First-principles data

EuAl (space group Pmmn) | r2SCAN | ρ<sub>calc</sub> 5.56 g cm⁻³ | ΔE vs. competing phases -15 meV per atom | cohesive energy per atom 3.28 eV atom⁻¹ | density of states at the Fermi level 0.78 per eV per atom